In the lab, CoF3 (phase not stated) shows a density of 3.88 g/cm³ (hexagonal crystals).
Task: estimate the r²SCAN+U result for cobalt trifluoride (I41/a).
Answer: mass per unit volume 2.90 g/cc and formation energy with respect to competing phases 27 meV/atom

Task: estimate the r²SCAN+U result for Li2FeF4 (P41).
Answer: mass per unit volume 3.28 g/cc and formation energy with respect to competing phases 29 meV/atom

Task: estimate the r2SCAN result for RbCuVS4 (I-4).
Answer: mass per unit volume 3.12 g/cc, cohesive energy 3.92 eV atom⁻¹ and Fermi-level density of states 0.61 per eV per atom

Q: What does r²SCAN+U give for LiMgCrF6 (P42nm)?
A: The mass per unit volume is 3.44 g/cc and the formation energy with respect to competing phases is -20 meV/atom.

Task: estimate the r2SCAN result for germylsodium (P213).
Answer: mass per unit volume 1.96 g/cc and cohesive energy 2.43 eV atom⁻¹

Experiment gives KHSO4 (rhombic, Pbca) a density of 2.322 g/cm³ (specific gravity).
Q: What does r²SCAN+rVV10 give for KHSO4 (P21/c)?
A: The mass per unit volume is 2.48 g/cc, the formation energy with respect to competing phases is 13 meV/atom and the cohesive energy is 4.23 eV atom⁻¹.

Task: estimate the r2SCAN result for A15 Ti3Ir (Pm-3n) (NM calculation).
Answer: mass per unit volume 8.95 g/cc, cohesive energy 5.90 eV atom⁻¹ and Fermi-level density of states 1.378 per eV per atom

Q: What does r²SCAN+D4 give for IrTeBr (P21/m)?
A: The mass per unit volume is 8.69 g/cc and the formation energy with respect to competing phases is 36 meV/atom.

Task: estimate the r2SCAN result for BaCdOS (Cmcm).
Answer: mass per unit volume 5.68 g/cc and cohesive energy 4.06 eV atom⁻¹

Experiment gives TiTe2 (P-3m1) a cohesive energy of 3.84 eV per atom (heats of formation). Experiment gives TiTe2 (hexagonal, P-3m1) a density of 6.34 g/cm³.
Q: What does r²SCAN+rVV10 give for titanium ditelluride (P63/mmc) (NM calculation)?
A: The mass per unit volume is 6.12 g/cc, the cohesive energy is 4.04 eV atom⁻¹ and the Fermi-level density of states is 0.403 per eV per atom.

Task: estimate the r²SCAN+rVV10 result for Ba3BAs3 (P63/m).
Answer: mass per unit volume 4.60 g/cc, formation energy with respect to competing phases 223 meV/atom and cohesive energy 4.10 eV atom⁻¹

Q: What does r²SCAN+rVV10 give for Y2SnSe5 (Pbam)?
A: The mass per unit volume is 6.03 g/cc, the formation energy with respect to competing phases is 22 meV/atom, the cohesive energy is 4.72 eV atom⁻¹ and the Fermi-level density of states is 0.02 per eV per atom.

Measurements on Sr2MnUO6 (distorted perovskite, P21/c) find a density of 6.6 g/cm³ (from lattice constant, X-ray).
Q: What does r²SCAN+U give for Sr2MnUO6 (Fm-3m)?
A: The mass per unit volume is 6.47 g/cc.

Task: estimate the r²SCAN+rVV10 result for magnesium thiogallate (I-4).
Answer: mass per unit volume 3.17 g/cc, formation energy with respect to competing phases 13 meV/atom and cohesive energy 3.96 eV atom⁻¹

Q: What does r²SCAN+U give for BeCrO3 (Pnma)?
A: The mass per unit volume is 4.16 g/cc and the Fermi-level density of states is 0.079 per eV per atom.

In experiments on Ca3Ga2N4 (C2/c), the density is 4.211 g/cm³ (α, monoclinic, X-ray density).
Task: estimate the r2SCAN result for Ca3Ga2N4 (C2/c).
Answer: mass per unit volume 4.27 g/cc, formation energy with respect to competing phases -36 meV/atom and cohesive energy 4.39 eV atom⁻¹

Task: estimate the PBE result for PtSbS (P213).
Answer: mass per unit volume 9.38 g/cc, formation energy with respect to competing phases 26 meV/atom, cohesive energy 4.16 eV atom⁻¹ and Fermi-level density of states 0.47 per eV per atom

Task: estimate the r2SCAN result for BiHgF6 (Fm-3m).
Answer: mass per unit volume 5.16 g/cc, cohesive energy 2.95 eV atom⁻¹ and Fermi-level density of states 0.15 per eV per atom

Q: What does r²SCAN+U give for KVMoF6 (Pmmm)?
A: The mass per unit volume is 3.53 g/cc and the formation energy with respect to competing phases is 42 meV/atom.

Task: estimate the r²SCAN+U result for double perovskite NiMn2ReO6.
Answer: mass per unit volume 7.13 g/cc and formation energy with respect to competing phases 46 meV/atom

Q: What does r²SCAN+U give for SrV2Cl6 (P-31m)?
A: The mass per unit volume is 2.93 g/cc and the formation energy with respect to competing phases is 24 meV/atom.

Q: What does r2SCAN give for FeCo2Ir5 (I4/mmm)?
A: The mass per unit volume is 17.76 g/cc, the formation energy with respect to competing phases is 56 meV/atom, the cohesive energy is 6.23 eV atom⁻¹ and the Fermi-level density of states is 0.91 per eV per atom.

Task: estimate the r2SCAN result for U4Si3 (C2/m).
Answer: mass per unit volume 13.04 g/cc, cohesive energy 5.46 eV atom⁻¹ and Fermi-level density of states 1.03 per eV per atom

In the lab, Pd3Si (Pnma) shows a density of 10.118 g/cm³ (X-ray).
Task: estimate the r2SCAN result for Fe3C-type Pd3Si.
Answer: mass per unit volume 9.94 g/cc, formation energy with respect to competing phases -52 meV/atom, cohesive energy 4.85 eV atom⁻¹ and Fermi-level density of states 0.20 per eV per atom

Task: estimate the r²SCAN+U result for Sr2FeO2(BO3) (P-421m).
Answer: mass per unit volume 4.72 g/cc and formation energy with respect to competing phases 52 meV/atom

Q: What does r2SCAN give for KCuZnF6 (R-3m)?
A: The mass per unit volume is 3.92 g/cc and the cohesive energy is 3.58 eV atom⁻¹.

In the lab, P3N5 (Imm2) shows a density of 3.65 g/cm³ (γ).
Q: What does PBE give for γ-triphosphorus pentanitride?
A: The mass per unit volume is 3.49 g/cc, the formation energy with respect to competing phases is 93 meV/atom and the cohesive energy is 4.77 eV atom⁻¹.

Task: estimate the r²SCAN+U result for Tl6Ni5O2(PO4)4 (P-1).
Answer: mass per unit volume 6.47 g/cc and formation energy with respect to competing phases 59 meV/atom

Task: estimate the r2SCAN result for AgScF4 (I4/mcm).
Answer: mass per unit volume 5.00 g/cc and cohesive energy 4.92 eV atom⁻¹

Task: estimate the PBE result for ReGa2Ge (P21/c).
Answer: mass per unit volume 8.83 g/cc, formation energy with respect to competing phases -29 meV/atom and cohesive energy 4.30 eV atom⁻¹

Q: What does r2SCAN give for NaMo6Se2S6 (R-3)?
A: The mass per unit volume is 5.40 g/cc, the cohesive energy is 4.65 eV atom⁻¹ and the Fermi-level density of states is 0.541 per eV per atom.

Q: What does r²SCAN+rVV10 give for YBi2O4Br (P4/mmm)?
A: The mass per unit volume is 7.90 g/cc, the formation energy with respect to competing phases is -83 meV/atom and the cohesive energy is 5.02 eV atom⁻¹.